First-principles data

Q: What does MS0 give for a (100)-cut slab of TaV5C4 (thickness ≈ 12 Å, indices referred to the ordered cell, W substituted for the outermost V)?
A: The density of electronic states g(E) within roughly 0.2 eV on either side of the Fermi level is 0.603 states/eV per atom.

Q: What does r2SCAN give for Ag3Al (space group R-3m)?
A: The density of electronic states g(E) within roughly 0.2 eV on either side of the Fermi level is 0.281 states/eV per atom.

Q: What does r²SCAN+SOC give for Ir3Si2 (space group P-3m1)?
A: The density of electronic states g(E) within roughly 0.2 eV on either side of the Fermi level is 0.191 states/eV per atom.

Q: What does WC give for the (010) face of Sr3Mg2Au3Sn (space group Amm2) (slab thickness = 6.7 Å)?
A: The density of electronic states g(E) within roughly 0.2 eV on either side of the Fermi level is 0.536 states/eV per atom.